Computed values

amorphous InGaZnO4 generated with a cooling rate of 270 K/ps, Zn atom (with a share of the trapped electrons; neighbours O at 1.84 and 1.98 Å; nearest metal Ga at 2.45 Å; 1.33 Å from the defect) at an O vacancy (charge 0; the missing O was bonded to 1 In, 1 Ga and 1 Zn; nearest metals Zn at 1.3 Å, Ga at 2.0 Å, In at 2.4 Å, Ga at 3.2 Å and Ga at 3.5 Å) | LAK ΔSCF on r²SCAN geometries (remark: not checked against measurements; a learned potential made the glass) | Zn 2p XPS binding energy shift vs. the mean over Zn atoms in the defect-free film: 0.24 eV